Calculated properties

| Compound | Space group | Functional | Remark | Result |
|---|---|---|---|---|
| Tl3TmBi2Se6 | C2/m | HSE06 hybrid DFT | 4f levels left out | theoretical least direct gap 1.61 eV |
| Ca3Ag2In | P4/mmm | r2SCAN meta-GGA | - | interband ε2 (0.5 eV) 46; interband ε2 (0.75 eV) 32; interband ε2 (1 eV) 19; interband ε2 (1.25 eV) 12; interband ε2 (1.5 eV) 7.5; interband ε2 (2 eV) 6.3 |
| intermetallic VMnPd₂ | P4/mmm | r2SCAN+SOC | - | magnetic anisotropy constant -0.56 MJ/m³; magnetic anisotropy energy -0.10 meV per magnetic atom; spin magnetisation 0.34 T |
| calcium hafnium oxide (Ca₂HfO₄) | Pbca | r2SCAN meta-GGA | - | elastic constant (C11) 206 GPa; elastic constant (C12) 105 GPa; elastic constant (C13) 87.8 GPa; elastic constant (C22) 230 GPa; elastic constant (C23) 104 GPa; elastic constant (C33) 207 GPa |